a fit to the RPA's screening (on r²SCAN's bands) run on γ-SeO2 [Pmc21] finished: screening parameter μ = 1.34 Å⁻¹
rev-vdW-DF2 run on Zr2As3Se7 [P21/m], no spin finished: heat of formation = -0.68 eV/atom